Calculated properties

bare CoSi2(111), ending in a Si-Co-Si trilayer versus amorphous SiO2 with 4.1 OH per nm², initial uptake of tricarbonyl(trimethylenemethane)ruthenium with no inhibitor, 10 Pa precursor partial pressure by transition-state theory on rev-vdW-DF2//r2SCAN+rVV10 (no better than guessing on published processes) (remark: this method missed its lab check on sticking probabilities; first steps on ideal surfaces, not a film's selectivity; one patch of a glass that a learned potential made; the reference surface relaxed to a lower form; the slab has a lower form; this approach missed its lab check on selectivity; uptake on CoSi2(111) may be too high) -> log10 of the uptake rate on CoSi2(111) over that on SiO2 (150 °C) 8.7